Crystal, System, Functional, Remark, "Lowest defect formation energy over all sites, charge state 0 [eV]"
"oxygen vacancy, low-density amorphous InGaZnO4, 5.24 g/cc", "168-atom sample no. 5, Fermi level at the conduction band minimum, against ½O2", HSE06 (relaxed in HSE06), a learned potential made the glass; not checked against measurements, 2.49